DFT results

Sn<sub>9</sub>O<sub>14</sub> in P2/c / r2SCAN+rVV10 / formation energy: -1.75 eV atom⁻¹
anatase titanium(IV) oxide / r2SCAN+U / formation energy: -3.30 eV atom⁻¹ [experiment: formation enthalpy -939.7 kJ/mol, or -3.246 eV/atom (anatase, 298 K)]
CoPt in Cmcm, (041) surface / r²SCAN / work function Φ: 4.97 eV
Ta<sub>13</sub>O<sub>33</sub> in C2 / r²SCAN / volume: 13.8 Å³/atom
Hf2Pt2SnGe in P-4m2, (112) surface / r2SCAN+rVV10 / γ<sub>surf</sub>: 2.27 J m⁻²
W<sub>4</sub>Nb<sub>4</sub>Ta<sub>14</sub>CsAs<sub>4</sub> in P4/mmm / r²SCAN / volume: 19.9 Å³/atom
Mg<sub>2</sub>SeS in P4/mmm / r²SCAN / volume: 19.0 Å³/atom
rubidium fluoride in P6<sub>3</sub>/mmc / r²SCAN / density: 3.87 g/cm^3 / energy above the lowest-energy combination of other phases: 36 meV atom⁻¹ / E<sub>coh</sub> per atom: 3.65 eV atom⁻¹ [experiment: RbF (NaCl structure, Fm-3m): density 3.8665 g/cm³, cohesive energy 3.8 eV per atom]